DFT (r2SCAN) run on Zn3Hf3N (Fd-3m), F in an interstitial position finished: binding energy of one added F atom = 3.01 eV, volume that one added F atom takes up = 1.4 Å³, change of the cell's net moment with one F atom added = 0.00 μB
rev-vdW-DF2 run on SnSrO2 (P21/m) finished: density = 5.29 g/cm³, energy above competing phases = 79 meV/atom
r²SCAN+rVV10 run on SnGe2As3 (P-3m1) finished: shear modulus = 51 GPa, Young's modulus = 127 GPa
HSE06+D3 run on zinc-blende CuBr finished: calculated band gap = 2.22 eV; vs experimental value: band gap 2.94 eV (298 K)
r²SCAN with independent particles and HSE06's gap run on Cd4ZnS5 (R3m), gap: HSE06, wavelength: 589, thickness: 500 finished: spread of the onset of absorption between polarisations = 0.09 eV, absorption coefficient at 589 nm = 0.00 per μm, limiting solar efficiency of a film 500 nm thick = 17.1 %, electronic permittivity by independent particles = 5.26
DFT (r2SCAN) run on Sn2Mo (P6222) finished: bulk modulus = 126 GPa
DFT (r2SCAN) run on akimotoite (MgSiO3) (R-3), N in an interstitial position (remark: with the framework broken) finished: binding energy of one added N atom = -5.72 eV
DFT (r2SCAN) run on Ir2La2Si (C2/c), O in an interstitial position finished: binding energy of one added O atom = 4.38 eV, volume that one added O atom takes up = 6.7 Å³, change of the cell's net moment with one O atom added = 0.00 μB
vdW-DF-cx run on InBi2Te4 (R-3m) finished: mean surface energy of the equilibrium shape = 0.35 J/m², share of the equilibrium shape on its main form of face = 37 %, flatness of the equilibrium shape = 1.95, elongation of the equilibrium shape = 1, sphericity of the equilibrium shape = 0.87, formation energy of a 5 nm particle = -0.122 eV per atom
r²SCAN+rVV10 run on Sn16In31VSe16 (P2) finished: magnetic moment = 0.00 μB per atom
DFT (r2SCAN) run on Ti3HfN4 (Pm-3m), O in an interstitial position finished: binding energy of one added O atom = -0.50 eV, volume that one added O atom takes up = 12.7 Å³, change of the cell's net moment with one O atom added = 0.00 μB
the study of a defect (r²SCAN, against HSE06's band edges) run on orthorhombic Ta3N5, F in an interstitial position finished: defect's formation energy in mid-gap, under the growth that favours it = 1.94 eV, interstitial's formation energy in mid-gap, from its element = -1.88 eV
DFT (r2SCAN) run on Sr2MgB2O6 (C2/m) finished: shear modulus = 55 GPa, Young's modulus = 142 GPa
DFT (r2SCAN) run on ReTi11B24 (R-3m) finished: volume = 8.5 Å³ per atom
DFT (r2SCAN) run on TaNb4C5 (R-3m) finished: calculated band gap = 0.00 eV
an independent-particle absorption spectrum (r²SCAN+U, shifted to HSE06's gap) run on Mo3Zn2Ag2O12 (P1), gap: HSE06, wavelength: 589, thickness: 500 finished: calculated height of the onset of absorption above the band gap = 0.26 eV, refractive index at 589 nm = 2.14, birefringence at 589 nm = 0.039